Calculated properties

When NaAg2Cd4 in I4/mmm is calculated with r²SCAN, the Vzz at the Cd nucleus is 7.33 ×10²¹ V/m² and the electric field gradient asymmetry η at the cadmium nucleus is 0.66.

When Ag3AmSe3 in R-3 is calculated with r²SCAN, the Vzz at the Ag nucleus is -2.75 ×10²¹ V/m², the electric field gradient asymmetry η at the silver nucleus is 0.62, the Vzz at the Se nucleus is 4.01 ×10²¹ V/m² and the electric field gradient asymmetry η at the selenium nucleus is 0.59.

When CuCr4RhSe8 in F-43m is calculated with r²SCAN, the Vzz at the Cu nucleus is 0.00 ×10²¹ V/m², the Vzz at the Cr nucleus is -0.93 ×10²¹ V/m², the electric field gradient asymmetry η at the chromium nucleus is 0.00, the absolute value of eQV_zz/h at the chromium nucleus is 3.38 MHz, the highest Cr NQR frequency is 1.69 MHz and the Vzz at the Rh nucleus is 0.00 ×10²¹ V/m².

When Zr2CrB6 in P6/mmm is calculated with r²SCAN, the Vzz at the Zr nucleus is 3.89 ×10²¹ V/m², the electric field gradient asymmetry η at the zirconium nucleus is 0.00, the absolute value of eQV_zz/h at the zirconium nucleus is 16.5 MHz, the highest Zr NQR frequency is 4.96 MHz, the Vzz at the Cr nucleus is 2.76 ×10²¹ V/m² and the electric field gradient asymmetry η at the chromium nucleus is 0.00.

When LiSc2Te3 in Immm is calculated with r2SCAN+rVV10, the Vzz at the Li nucleus is -0.03 ×10²¹ V/m², the Vzz at the Sc nucleus is 0.65 ×10²¹ V/m², the electric field gradient asymmetry η at the scandium nucleus is 0.82, the absolute value of eQV_zz/h at the scandium nucleus is 3.46 MHz and the highest Sc NQR frequency is 0.688 MHz.

We ran r²SCAN on Y5PdAu4 in P4/mmm and found that its Vzz at the Pd nucleus is -0.42 ×10²¹ V/m², its electric field gradient asymmetry η at the palladium nucleus is 0.00, its absolute value of eQV_zz/h at the palladium nucleus is 6.77 MHz and its highest Pd NQR frequency is 2.03 MHz.

We ran r²SCAN on Y2RuZn16 in R3m and found that its Vzz at the Ru nucleus is 1.40 ×10²¹ V/m², its electric field gradient asymmetry η at the ruthenium nucleus is 0.00, its absolute value of eQV_zz/h at the ruthenium nucleus is 15.6 MHz and its highest Ru NQR frequency is 4.67 MHz.

When AgZnIn in P3m1 is calculated with r²SCAN, the Vzz at the Ag nucleus is -1.70 ×10²¹ V/m², the electric field gradient asymmetry η at the silver nucleus is 0.00, the Vzz at the Zn nucleus is -3.36 ×10²¹ V/m², the electric field gradient asymmetry η at the zinc nucleus is 0.00, the absolute value of eQV_zz/h at the zinc nucleus is 9.91 MHz and the highest Zn NQR frequency is 2.97 MHz.

We ran r²SCAN on Sc2FeSnC in P4/mmm and found that its Vzz at the Sc nucleus is -8.11 ×10²¹ V/m², its electric field gradient asymmetry η at the scandium nucleus is 0.12, its absolute value of eQV_zz/h at the scandium nucleus is 43.1 MHz, its highest Sc NQR frequency is 9.23 MHz, its Vzz at the Fe nucleus is -7.04 ×10²¹ V/m² and its electric field gradient asymmetry η at the iron nucleus is 0.28.

We ran r²SCAN on Hf2ZrPd4P4 in Pm and found that its Vzz at the Zr nucleus is -2.88 ×10²¹ V/m², its electric field gradient asymmetry η at the zirconium nucleus is 0.13, its absolute value of eQV_zz/h at the zirconium nucleus is 12.2 MHz and its highest Zr NQR frequency is 3.66 MHz.

We ran r2SCAN+U on RbCr2HfO8 in C2/m and found that its Vzz at the Rb nucleus is -2.96 ×10²¹ V/m², its electric field gradient asymmetry η at the rubidium nucleus is 0.06, its absolute value of eQV_zz/h at the rubidium nucleus is 9.54 MHz, its highest Rb NQR frequency is 4.77 MHz, its Vzz at the Cr nucleus is 2.70 ×10²¹ V/m² and its electric field gradient asymmetry η at the chromium nucleus is 0.09.

When Zr5Sb3N in P63/mcm is calculated with r²SCAN, the Vzz at the Sb nucleus is -15.6 ×10²¹ V/m², the electric field gradient asymmetry η at the antimony nucleus is 0.90, the absolute value of eQV_zz/h at the antimony nucleus is 205 MHz, the highest Sb NQR frequency is 55.1 MHz, the Vzz at the N nucleus is -0.63 ×10²¹ V/m² and the electric field gradient asymmetry η at the nitrogen nucleus is 0.00.

When K2TcBr2F4 in C2/m is calculated with r²SCAN, the Vzz at the K nucleus is -1.51 ×10²¹ V/m², the electric field gradient asymmetry η at the potassium nucleus is 0.18, the absolute value of eQV_zz/h at the potassium nucleus is 2.20 MHz, the highest K NQR frequency is 1.10 MHz, the Vzz at the Tc nucleus is 12.7 ×10²¹ V/m² and the electric field gradient asymmetry η at the technetium nucleus is 0.22.

We ran r²SCAN on Ag2ZnO2 in P43212 and found that its Vzz at the Ag nucleus is -15.9 ×10²¹ V/m², its electric field gradient asymmetry η at the silver nucleus is 0.25, its Vzz at the Zn nucleus is -3.76 ×10²¹ V/m², its electric field gradient asymmetry η at the zinc nucleus is 0.31, its absolute value of eQV_zz/h at the zinc nucleus is 11.1 MHz and its highest Zn NQR frequency is 3.27 MHz.

When C16H15N in P21 is calculated with r2SCAN+rVV10, the Vzz at the N nucleus is -6.92 ×10²¹ V/m², the electric field gradient asymmetry η at the nitrogen nucleus is 0.13, the absolute value of eQV_zz/h at the nitrogen nucleus is 3.42 MHz and the highest N NQR frequency is 2.68 MHz.

When ZnSn2Se4 in C2 is calculated with r2SCAN+rVV10, the Vzz at the Zn nucleus is -2.83 ×10²¹ V/m², the electric field gradient asymmetry η at the zinc nucleus is 0.68, the absolute value of eQV_zz/h at the zinc nucleus is 8.34 MHz and the highest Zn NQR frequency is 2.33 MHz.